Simulation summary

optB88-vdW predicts that nickel ruthenium silicide (NiRu<sub>3</sub>Si<sub>8</sub>) (No. 221) (remark: doubtful: the cell and its end members may not have kept one structure) has an energy of mixing ΔE<sub>mix</sub> (reference states: NiSi<sub>2</sub> and RuSi<sub>2</sub>, both in space group Fm-3m) of -41.16 meV/atom.